Simulation summary

Within GGA-PBEsol, a neutral Fe vacancy in Nb2CrFe3 (R-3m) (24-atom cell, from the pure elements) (remark: doubtful: the cells may be in different spin or electronic states, so their differences needn't come from the stated change) is found to have a defect formation energy of 2.46 eV.